First-principles data

DFT-PBEsol gives trigonal Ba<sub>3</sub>HfSnPbO<sub>9</sub> (space group P3m1, trigonal) a calculated minimum direct band gap of 1.730 eV.
DFT (LDA) predicts that PbSn2Te3 (space group P-3m1) (remark: doubtful: the gap is so narrow that the bands may be crossed or inverted) has a calculated minimum direct band gap of 0.053 eV.
GW (G₀W₀@r2SCAN) gives MgGeP2 (space group I-42d) a calculated minimum direct band gap of 2.142 eV. As measured, MgGeP2 (sphalerite, F-43m) has a band gap of 2.0 eV.
PBEsol+D3 predicts that tetragonal CsKNa<sub>2</sub>Se<sub>2</sub> (space group P4mm, tetragonal) (lattice parameters set to CsKNa<sub>2</sub>S<sub>2</sub> values) has a calculated minimum direct band gap of 2.290 eV.
HSE12s+SOC predicts that rhombohedral In<sub>3</sub>GaAlSb<sub>5</sub> (space group R3m, rhombohedral) (sheared by +3% between the [0001] and [1-100] axes) (remark: doubtful: the gap is so narrow that the bands may be crossed or inverted) has a calculated minimum direct band gap of 0.115 eV.
DFT-HSE06 gives Mg2HgZn2Se5 (space group I-4m2) (at 2 GPa) a calculated minimum direct band gap of 2.014 eV.
DFT (LDA) predicts that pyrite-type ruthenium disulfide (at 3 gigapascals) has a calculated minimum direct band gap of 0.733 eV. In the lab, RuS2 (Pa-3) at ambient pressure shows a smallest direct gap of 1.85 eV.
evGW0@PBEsol predicts that cubic V<sub>4</sub>Co<sub>4</sub>SiGe<sub>3</sub> (space group P-43m, cubic) (at 4 gigapascals) has a calculated minimum direct band gap of 1.379 eV.
DD-r2SCANH predicts that orthorhombic HgZnS<sub>2</sub> (space group Pna2<sub>1</sub>, orthorhombic) (+2% equibiaxial strain in (001)) has a calculated minimum direct band gap of 1.932 eV.
GW (G₀W₀@HSE06) gives orthorhombic LiO<sub>2</sub>Cl (space group Cmcm, orthorhombic) a calculated minimum direct band gap of 7.791 eV.
HSE12 predicts that tetragonal NaAlSiSe<sub>4</sub> (space group I-4, tetragonal) has a calculated minimum direct band gap of 4.192 eV, a m<sub>h</sub>* (harmonic average over directions) of 1.199 m_0, an arithmetic mean of the Voigt and Reuss shear moduli of 12.91 GPa, an aggregate Young's modulus Y (VRH) of 32.96 GPa, a stiffness matrix element C11 of 49.58 GPa and a stiffness matrix element C12 of 11.35 GPa.
DFT-PBEsol gives cubic Rb<sub>2</sub>LiScCl<sub>6</sub> (space group Fm-3m, cubic) a calculated minimum direct band gap of 3.766 eV.
DFT (LDA) predicts that InGa3Al2P6 (space group Pmm2) has a calculated minimum direct band gap of 1.241 eV.
HSE03 gives tetragonal MgHg<sub>2</sub>Zn<sub>2</sub>Se<sub>5</sub> (space group I-4m2, tetragonal) a calculated minimum direct band gap of 1.192 eV.
DFT-HSE06 predicts that aluminum antimonide (AlSb) (ε_[110] = +1%, uniaxial) has a calculated minimum direct band gap of 2.188 eV, a strain energy E<sub>s</sub> of 0.762 meV per atom and an axial stress under uniaxial loading (tensile positive) of 0.850 GPa. Experimentally, unstrained AlSb (zincblende, F-43m) has a smallest direct gap of 2.3 eV (0 K, at zone centre).
DFT-r2SCAN predicts that monoclinic Sn<sub>3</sub>Se<sub>2</sub>Te (space group C2/c, monoclinic) (lattice parameters set to Pb<sub>3</sub>Se<sub>2</sub>Te values) (remark: doubtful: the gap is so narrow that the bands may be crossed or inverted) has a calculated minimum direct band gap of 0.050 eV.